CH2CHCCH(ads) on Rh(211) / rev-vdW-DF2 / shortest C-Rh distance (adsorbate C, surface Rh) 2.03 angstrom / C–H bond length in the adsorbate 1.10 angstrom / d_max(C-C) within the adsorbate 1.46 angstrom
CN/RhAl(110) with mixed Al/Rh termination / rev-vdW-DF2 / shortest C-Rh distance (adsorbate C, surface Rh) 1.96 angstrom / shortest C-Al distance (adsorbate C, surface Al) 2.25 angstrom / shortest N-Al distance (adsorbate N, surface Al) 2.17 angstrom / C–N bond length in the adsorbate 1.21 angstrom